Task: estimate the DFT (PBEsol) result for HfTiSi₄ (space group Amm2) (remark: doubtful: it includes the strain energy of another functional's geometry).
Answer: heat of formation -0.7 eV/atom

Q: What does r2SCAN meta-GGA give for the neutral Ga vacancy (V_Ga) (site 4 of 4) in Ga₄AlAs₅ (space group R3m) (simulation box of 40 atoms)?
A: The mean outward relaxation of the nearest neighbours around the defect is -0.134 angstrom and the maximum host-atom displacement is 0.154 angstrom.

Task: estimate the DFT (PBEsol) result for the (001) surface of GeSi3 (space group P2/m) (13.5 Å film, hydrogen-capped).
Answer: ionization energy 4.4 eV

Task: estimate the DFT (PBEsol) result for In₂AlGaSb₄ (space group Pm).
Answer: avg. distance from Ga to its 4 NNs 2.674 angstrom and avg. distance from Al to its 4 NNs 2.687 angstrom

Q: What does DFT (PBEsol) give for a neutral native O interstitial (Oᵢ) in manganese metavanadate (MnV₂O₆) (space group C2/m) (simulation box of 27 atoms)?
A: The maximum host-atom displacement is 0.517 angstrom.

Q: What does HSE06@PBE give for a free-standing 2D crystal of Si₃C₅ (space group Cm) (2-layer) (remark: doubtful: the k-points may have missed a band edge, or a crossing of bands)?
A: The calculated band gap is 1.6 eV.

Task: estimate the HSE03 result for the (112̄0) face of B₂PSb (space group P3m1) (8.7 Å thick layer).
Answer: ionization energy 5.1 eV

Q: What does HSE03 give for In₃Al₂As₅ (space group R3m)?
A: The calculated band gap is 0.9 eV.

Task: estimate the MACE-MPA-0 (machine-learned potential) result for AlGaN₂ (space group Pmc2₁).
Answer: enthalpy of mixing ΔH_mix from the P63mc end members GaN and AlN 1.116 meV atom⁻¹

Q: What does mBJ give for LaLu5Sc2O12 (space group Cm)?
A: The calculated band gap is 5.1 eV.

Q: What does DFT-LDA give for In incorporated on the Al sublattice (In_Al) in D03 triiron aluminide (1 of 8 replaced) (remark: doubtful: the average over energy may be far from the value at the Fermi level itself, and can even change the other way)?
A: The density of electronic states g(E) within roughly 0.4 eV on either side of the Fermi level is 1.138 states/eV per atom and the spin polarisation near the Fermi level is -10.36 %.

Task: estimate the PBE0@PBE result for the (100) surface of Cs3BrI2 (space group Cmmm) (12.6 Å film).
Answer: ionization energy 5.9 eV

Task: estimate the DFT-LDA result for Pb incorporated on the Ti sublattice (Pb_Ti) (site 1 of 2) in Zr₄Ti₄N₅ (space group P4̄m2) (1 of 8 replaced) (remark: doubtful: it includes the strain energy of another functional's geometry).
Answer: substitutional energy 2.2 eV

Q: What does DFT (PBE) give for the (001) face of rutile hafnium oxide (space group P4₂/mnm) (14.6 Å thick layer)?
A: The electron affinity χ is 2.0 eV.
When HfO2 (phase not stated) is measured, the electron affinity is 2.5 eV.

Task: estimate the r2SCAN meta-GGA result for the (112̄0) face of CrMoCN (space group P3m1) (4.2 Å thick layer) (remark: doubtful).
Answer: density of electronic states g(E) within roughly 0.2 eV on either side of the Fermi level 0.594 states/eV per atom

Task: estimate the r2SCAN meta-GGA result for the (0001) surface of α-quartz SiO2 (space group P3121) (9.1 Å film).
Answer: electron affinity χ 4.4 eV
In experiments on SiO2 (amorphous), the electron affinity is 0.9 eV (300 K, approximate).

Q: What does PET-OMAD-S (machine-learned potential) give for BC₂N (space group Pmm2)?
A: The volume per atom is 6 Å³ per atom.

Task: estimate the r2SCAN meta-GGA result for ScGa2 (space group Fd-3m).
Answer: calculated band gap 0.0 eV

Q: What does DFT (PBE) give for Ga incorporated on the Zn sublattice (Ga_Zn) in CdZnSeTe (space group R3m) (1 of 7 replaced) (remark: doubtful: the moment doesn't fit the electron count, so bands are partly filled on this k-mesh)?
A: The total spin moment per cell is 0.778 Bohr magnetons and the highest spin moment of any atom is 0.262 Bohr magnetons.

Task: estimate the MACE-MPA-0 (machine-learned potential) result for the neutral O vacancy (V_O) (site 2 of 4) in LuScSi₂O₇ (space group C2) (vs. pure elements, 33 atoms/cell).
Answer: defect formation energy 6.4 eV

Q: What does r2SCAN meta-GGA give for the (001) face of Mg₂ZnO₃ (space group Immm) (13.6 Å thick layer)?
A: The electron affinity χ is 2.6 eV.

Task: estimate the PET-OMat-S (machine-learned potential) result for the (010) face of TaNbP₄ (space group Cm) (8.2 Å thick layer).
Answer: surface energy γ 1.7 J m-2

Q: What does DFT (PBEsol) give for the (110) surface of Rb2BrI (space group P4/mmm) (14.2 Å film)?
A: The ionization energy is 5.8 eV.

Task: estimate the DFT-LDA result for N incorporated on the O sublattice (N_O) (6-fold site) in barium zirconate (BaZrO₃) (space group I4/mcm) (16.7% N substitution).
Answer: calculated largest E_g near the Fermi energy 1.745 eV and calculated ε(lowest unoccupied) − ε(highest occupied) 0.000 eV
Measurements on undoped BaZrO3 (cubic perovskite, Pm-3m) find a band gap of 5.3 eV.